{"compound": "Rh2In3", "space_group": "P-3m1", "method": "HSE03", "wavenumber of the lowest-lying optical phonon at the Brillouin zone centre (negative if imaginary) [1/cm]": 105.6}
{"compound": "monoclinic InGaSSe", "space_group": "C2/m", "method": "r²SCAN+rVV10", "wavenumber of the lowest-lying optical phonon at the Brillouin zone centre (negative if imaginary) [1/cm]": 36.14}
{"compound": "Heusler TiCo2Sn", "space_group": "Fm-3m", "method": "BLYP", "wavenumber of the lowest-lying optical phonon at the Brillouin zone centre (negative if imaginary) [1/cm]": 175.4}
{"compound": "orthorhombic CsCoS₂", "space_group": "Immm", "system": "under uniaxial strain of -3.6% in the [001] direction", "method": "r2SCAN", "wavenumber of the lowest-lying optical phonon at the Brillouin zone centre (negative if imaginary) [1/cm]": 19.41}
{"compound": "TaTiCo6", "space_group": "P4/mmm", "method": "MACE-MPA-0 (machine-learned potential)", "wavenumber of the lowest-lying optical phonon at the Brillouin zone centre (negative if imaginary) [1/cm]": 124.4}
{"compound": "Ni3AgAu2In6", "space_group": "R-3", "method": "PET-MAD-S 1.6 (machine-learned potential)", "wavenumber of the lowest-lying optical phonon at the Brillouin zone centre (negative if imaginary) [1/cm]": 56.83}
{"compound": "monoclinic NaLiAu₂F₈", "space_group": "C2/m", "system": "+3.6% (001) biaxial strain, out-of-plane dimension fixed", "method": "PBE0", "wavenumber of the lowest-lying optical phonon at the Brillouin zone centre (negative if imaginary) [1/cm]": -110.8}
{"compound": "trigonal GaInAsSb", "space_group": "P3m1", "system": "+1.5% (112̄0) biaxial strain, out-of-plane dimension fixed", "method": "PET-MAD-S 1.6 (machine-learned potential)", "wavenumber of the lowest-lying optical phonon at the Brillouin zone centre (negative if imaginary) [1/cm]": 27.37}
{"compound": "YRh", "space_group": "P63/mmc", "method": "LDA", "wavenumber of the lowest-lying optical phonon at the Brillouin zone centre (negative if imaginary) [1/cm]": 122.5}
{"compound": "hexagonal WC", "space_group": "P-6m2", "system": "+1.5% biaxial strain in the (11-20) plane", "method": "HSE06", "wavenumber of the lowest-lying optical phonon at the Brillouin zone centre (negative if imaginary) [1/cm]": 545.5}
{"compound": "rhombohedral SrNiCuGa", "space_group": "R3m", "method": "PBEsol", "wavenumber of the lowest-lying optical phonon at the Brillouin zone centre (negative if imaginary) [1/cm]": 70.03}
{"compound": "orthorhombic NbCr₃", "space_group": "Immm", "system": "lattice fixed to that of VCr₃", "method": "PBEsol", "wavenumber of the lowest-lying optical phonon at the Brillouin zone centre (negative if imaginary) [1/cm]": 232.2}
{"compound": "trigonal Hg₃Zn₃S₄Se₂", "space_group": "P3m1", "method": "PBEsol", "wavenumber of the lowest-lying optical phonon at the Brillouin zone centre (negative if imaginary) [1/cm]": 20.40, "direction-averaged lattice contribution to the thermal conductivity at 300 K [W/m·K]": 1.769, "phonon thermal conductivity perpendicular to the c-axis at 300 K [W/m·K]": 2.144, "average lattice thermal conductivity of the isotopically pure crystal at 300 K [W/m·K]": 1.797}
{"compound": "monoclinic Mg₂Zn₂S₃Se", "space_group": "Pm", "system": "under uniaxial strain of -1.6% in the [010] direction", "method": "PBEsol", "wavenumber of the lowest-lying optical phonon at the Brillouin zone centre (negative if imaginary) [1/cm]": 61.36, "orientationally averaged electronic relative permittivity εr,∞": 5.259, "zero-frequency electronic refractive index (directional average)": 2.293}
{"compound": "tetragonal SrIr₂As₂", "space_group": "I4/mmm", "method": "SevenNet-0 (machine-learned potential)", "wavenumber of the lowest-lying optical phonon at the Brillouin zone centre (negative if imaginary) [1/cm]": 26.31}
{"compound": "trigonal Th₂NBiO", "space_group": "P3m1", "method": "SevenNet-0 (machine-learned potential)", "wavenumber of the lowest-lying optical phonon at the Brillouin zone centre (negative if imaginary) [1/cm]": 59.00}
{"compound": "rhombohedral Pt₂NiAl₃", "space_group": "R3m", "system": "(112̄0) in-plane biaxial strain of +1%", "method": "SevenNet-l3i5 (machine-learned potential)", "wavenumber of the lowest-lying optical phonon at the Brillouin zone centre (negative if imaginary) [1/cm]": 13.78}
{"compound": "orthorhombic MnNi₅", "space_group": "Cmmm", "system": "lattice fixed to that of TaNi₅", "method": "PBEsol", "wavenumber of the lowest-lying optical phonon at the Brillouin zone centre (negative if imaginary) [1/cm]": 173.8}
{"compound": "rhombohedral CdGaBiSe", "space_group": "R3m", "method": "PET-OMat-S (machine-learned potential)", "wavenumber of the lowest-lying optical phonon at the Brillouin zone centre (negative if imaginary) [1/cm]": 31.46}
{"compound": "Mo2InGaO8", "space_group": "Imm2", "method": "SevenNet-l3i5 (machine-learned potential)", "wavenumber of the lowest-lying optical phonon at the Brillouin zone centre (negative if imaginary) [1/cm]": 91.09}
{"compound": "trigonal Cd₂ZnSSe₂", "space_group": "P3m1", "method": "PBEsol", "wavenumber of the lowest-lying optical phonon at the Brillouin zone centre (negative if imaginary) [1/cm]": 31.78}
{"compound": "wurtzite InAs", "system": "under uniaxial strain of +0.8% in the [0001] direction", "method": "r2SCAN", "wavenumber of the lowest-lying optical phonon at the Brillouin zone centre (negative if imaginary) [1/cm]": 42.85}
{"compound": "InGaNAs", "space_group": "Pm", "method": "SevenNet-l3i5 (machine-learned potential)", "wavenumber of the lowest-lying optical phonon at the Brillouin zone centre (negative if imaginary) [1/cm]": 45.81}
{"compound": "InPS2Se2", "space_group": "P1", "method": "PBEsol", "wavenumber of the lowest-lying optical phonon at the Brillouin zone centre (negative if imaginary) [1/cm]": 60.21, "orientationally averaged electronic relative permittivity εr,∞": 7.000, "zero-frequency electronic refractive index (directional average)": 2.646}